Computed values

Ag2O3 in Fdd2, No. 43, O-site vacancy (V(O)), 16b site (0.02, 0.33, 0.12) by r2SCAN with HSE06 band edges (remark: further charges may be stable) → transition level above valence band (+2/+1) 0.90 eV, transition level below conduction band (+2/+1) 0.85 eV
Be2SnGeP4 in I-4, Sm on Sn's site by HSE06 (remark: further charges may be stable; 4f levels left out) → transition level above valence band (+1/-1) 0.23 eV, transition level below conduction band (+1/-1) 1.40 eV